HSE06 on r²SCAN geometries predicts that an O atom (bonded to 3 In and 1 Zn at 2.08 to 2.13 Å) in amorphous InGaZnO$_{4}$ (defect-free, quenched sample 6) (remark: such values missed their lab check; a learned potential made the glass) has a quadrupole coupling C_Q of ¹⁷O of 1.98 MHz.